First-principles data

Within r2SCAN+U, CaLaFeTaO6 in Pc (at 600 K) is found to have a median heat-carrier MFP of 15 nm, a median group velocity of heat-carrying phonons of 2.7 km/s and a median relaxation time τ of the heat carriers of 4.0 ps.
Cu2InGaSe4 in I-4 (at 300 K) was studied in DFT-r2SCAN, where its median heat-carrier MFP equals 260 nm, its median group velocity of heat-carrying phonons equals 2.2 km/s and its median relaxation time τ of the heat carriers equals 110 ps.
Within r2SCAN+rVV10, Sr₂ZnBiP in P2₁/m (at 600 K) is found to have a median heat-carrier MFP of 15 nm, a median group velocity of heat-carrying phonons of 1.7 km/s and a median relaxation time τ of the heat carriers of 7.8 ps.
Within r2SCAN+U, Rb2FeF5 in Pnma (at 300 K) is found to have a median heat-carrier MFP of 6.4 nm, a median group velocity of heat-carrying phonons of 1.9 km/s and a median relaxation time τ of the heat carriers of 3.0 ps.
Within DFT-r2SCAN, alpha-CuAlCl₄ (at 300 K) is found to have a median heat-carrier MFP of 12 nm, a median group velocity of heat-carrying phonons of 1.6 km/s and a median relaxation time τ of the heat carriers of 5.7 ps.
Cu₃VSeS₃ in R3m (at 600 K) was studied in DFT-r2SCAN, where its median heat-carrier MFP equals 56 nm, its median group velocity of heat-carrying phonons equals 2.2 km/s and its median relaxation time τ of the heat carriers equals 21 ps.
α-NaCoO₂ (at 600 K) was studied in r2SCAN+U, where its median heat-carrier MFP equals 19 nm, its median group velocity of heat-carrying phonons equals 4.3 km/s and its median relaxation time τ of the heat carriers equals 3.8 ps.
Ac2O3 in P-3m1 (at 300 K) was studied in DFT-r2SCAN, where its median heat-carrier MFP equals 14 nm, its median group velocity of heat-carrying phonons equals 2.3 km/s and its median relaxation time τ of the heat carriers equals 6.7 ps.